Crystal & Case & Method & Remark & ¹⁷O NMR quadrupolar coupling parameter C_Q [MHz] & η (EFG) \\
\hline
glassy InGaZnO$_4$ & O atom (bonded to 2 Ga and 2 Zn; 3.59 Å from the defect) at interstitial H (charge -1; as a hydroxyl; nearest metals Zn at 2.3 Å, Ga at 2.5 Å, Zn at 2.8 Å, Ga at 2.9 Å and Ga at 3.2 Å) & r2SCAN meta-GGA & such values missed their lab check; a learned potential made the glass; it may ionize in a larger cell; metals trap two of the electrons, and in HSE06 such forms are almost never as stable as charge +1; includes a lasting rearrangement of the glass & -2.78 & 0.17 \\